- rhombohedral silver indium selenide (AgInSe2) (space group R-3m, no. 166), In-site Hg, 1 of 7 replaced: DFT-r2SCAN theoretical HOMO-LUMO gap 0.000 eV
- rhombohedral zinc indium manganese oxide (ZnIn2MnO6) (space group R3, no. 146), In-site Pb (site 1 of 2), 1 of 8 replaced: evGW@r2SCAN theoretical HOMO-LUMO gap 1.541 eV
- vysotskite (PdS) (space group P4_2/m, no. 84), Pd-site Ca (site 3 of 3), 1 of 16 replaced: DFT (LDA) theoretical HOMO-LUMO gap 0.070 eV
- trigonal Sn2Pb4Se5Te (space group P3m1, no. 156): DFT-PBEsol theoretical HOMO-LUMO gap 0.129 eV